a mean-field microkinetic model on optB88-vdW//rev-vdW-DF2 (worse than guessing on published processes) predicts that thermal ALD of Ir on Ir(111) from Ir(CH2CHCH2)3, then H2O (doses: 10 Pa for 2 s then 100 Pa for 10 s, with 5 s purges) (remark: this model missed its lab check; the precursor already loosens a ligand as it lands; the model has no sink for the precursor's carbon, so any that stays limits growth; no growth of Ir, with solid C favoured; that may be false, as this functional puts deposition too far uphill) has a net Ir GPC at 100 °C of 0.00 atoms/nm².